First-principles data

Y6Te3Se2 (C2/m), P substituting for Se, 1 in 6
functional: PET-OMat-S (machine-learned potential)
substitution energy E_sub: 0.01 eV

HfMoPt4Si6 (Pm), Ge substituting for Si (next to 2 Hf, 2 Mo and 2 Pt), 1 in 12
functional: rev-vdW-DF2
remark: doubtful: it includes the strain energy of another functional's geometry
substitution energy E_sub: 0.51 eV

WSeTe (Pmmn, #59), As dopant on a Se site (As_Se), 1 in 8
functional: rVV10
substitution energy E_sub: 1.23 eV

Nb-Mo-Pt compound Nb6Mo5Pt (Immm, #71), (001)-oriented surface, 6.8 Å film
functional: r2SCAN meta-GGA
electron work function: 4.70 eV

chalcopyrite zinc tin arsenide, Pd dopant on a Zn site (Pd_Zn), 1 in 8
functional: r2SCAN meta-GGA
remark: doubtful
substitution energy E_sub: 1.05 eV

In5Al3As2Sb6 (Pm), Te substituting for Sb (site 1 of 6), 1 in 12
functional: PET-OMat-S+D3(BJ) (machine-learned potential)
substitution energy E_sub: -0.29 eV

NbWV2S8 (niobium tungsten vanadium sulfide) (Pmm2, #25), neutral Nb self-interstitial (Nb_i), 24-atom cell
functional: rVV10
maximum host-atom displacement Δr_max: 0.143 Å

ordered In0.625Al0.375Sb (Amm2, #38), Ge dopant on a Sb site (Ge_Sb) (site 4 of 6), 1 in 16
functional: PET-OMat-S (machine-learned potential)
substitution energy E_sub: 0.57 eV

ordered In0.125Al0.875P0.625As0.375 (Cm, #8), neutral Al vacancy (V_Al) (site 7 of 7), 32-atom cell
functional: optPBE-vdW
remark: doubtful: the cell, or its vacuum, may be too small for this result
maximum site-projected spin moment: 0.213 Bohr magnetons

Ti-Pd-Sn compound TiPd2Sn (I4/mmm, #139)
functional: PET-OMat-S (machine-learned potential)
formation enthalpy: -0.61 eV per atom

Nb-Mo-Pt compound NbMo2Pt (P4_2/mmc, #131)
functional: HSE06 hybrid DFT
mean density of states in a window of roughly ±0.4 eV centred on E_F: 0.892 states/eV per atom

ilmenite-type zinc metatitanate (R-3, #148), In dopant on a Zn site (In_Zn), 1 in 8
functional: r2SCAN meta-GGA
a: 5.097 Å
lattice parameter c: 13.96 Å
average distance from the impurity site to the 6 nearest atoms: 2.163 Å
volume change per atom: 1.699 %

Ga7P4As3 (Cm, #8), S dopant on an As site (S_As) (site 2 of 3), 1 in 9
functional: MS-PBEl
remark: doubtful: it includes the strain energy of another functional's geometry
substitution energy E_sub: 0.61 eV

SrBi2O6 (P-31m)
functional: TASK
strong-absorption onset (α = 10 μm⁻¹): 3.147 eV
R(589 nm): 12.41 %
refractive index at a wavelength of 589 nm: 2.087
extinction coefficient κ (λ = 589 nm): 0.000
refractive index at a wavelength of 193 nm: 2.023
extinction coefficient κ (λ = 193 nm): 0.698

Mo3ReS4Se4 (Imm2, #44), Sc dopant on a Mo site (Sc_Mo) (next to 4 S and 2 Se), 1 in 6
functional: DFT-LDA
remark: doubtful: the average over energy may be far from the value at the Fermi level itself, and can even change the other way
mean density of states in a window of roughly ±0.4 eV centred on E_F: 0.220 states/eV per atom

MnFe2Si (manganese iron silicide) (Fm-3m, #225)
functional: r²SCAN-L
mean density of states in a window of roughly ±0.4 eV centred on E_F: 0.767 states/eV per atom
spin polarisation of the electronic states near the Fermi level: 86.82 %
maximum site-projected spin moment: 2.468 Bohr magnetons